Ta7Mo (Im-3m), neutral Ta vacancy (next to 2 Mo and 6 Ta), 32-atom cell by GGA-PBEsol -> N(E) within ~0.4 eV of E_F 1.083 states/eV per atom
SrMgRh₄ (F-43m) by LDA -> N(E) within ~0.4 eV of E_F 1.116 states/eV per atom, G_VRH 44.15 GPa, VRH-averaged elastic modulus E 121.3 GPa, single-crystal elastic constant C11 197.3 GPa, single-crystal elastic constant C12 141.6 GPa, single-crystal elastic constant C44 60.13 GPa